| compound | symmetry | system | theory | remark | result |
|---|---|---|---|---|---|
| O-precovered Ru(0001) (0.25 ML, hcp sites, 2×2) | - | N atom (in C8H20N2Si; bonded to 2 C and Si, and to Ru of the surface) of reacted SiH2(NEt2)2 (split into C8H20N2Si (on O and Ru) and 2 × H (on Ru)), adsorbed at an areal density of 0.57/nm² | r2SCAN on r2SCAN+rVV10 geometries | other products may be lower | Bader charge of N (ground state) -1.40 e; Bader charge of N (with the core hole, counting its charge) -1.29 e; adsorbate's gain of Bader electrons with the core hole (which overstates the charge transfer) 0.56 |
| V_Al near the interface of coherently strained Al0.25Ga0.75N on GaN(0001) | - | 1.0 Å inside Al0.25Ga0.75N, measured from interface 2 with the N-polar (000-1) face of GaN, bonded to 4 N | hybrid DFT (HSE06) | one site in one model; this method missed its lab check | transition level above valence band of Al0.25Ga0.75N (-1/-2) 1.98 eV; transition level below conduction band of Al0.25Ga0.75N (-1/-2) 1.73 eV; transition level above valence band of GaN (-2/-3) 2.17 eV; transition level below conduction band of GaN (-2/-3) 1.04 eV; transition level above valence band of Al0.25Ga0.75N (-2/-3) 2.39 eV; transition level below conduction band of Al0.25Ga0.75N (-2/-3) 1.32 eV |
| α-As2Te3 | C2/m | Pt on As's site, on the 4i site with 6 Te neighbours at a mean 2.87 Å | r2SCAN+rVV10 | - | Bader charge of the Pt atom (defect charge +1) -0.35 e |
| ZrSiO4 | I41/amd | vacancy of O next to a vacancy of Si, charge -3, spin 1/2, about Cs symmetry, nucleus: Zr with 7 O at 2.00 to 2.36 Å, 3.71 Å from the atom with the most spin | PBEsol on HSE06 geometries | hardly checked against measurements for such a metal; much of the isotropic part may be the PAW potential's error; the isotropic part is numerically unsure by about 3 MHz; the orbital term is left out, and may be large; the isotropic part lacks core polarization | isotropic ⁹¹Zr hyperfine coupling a -31.2 MHz |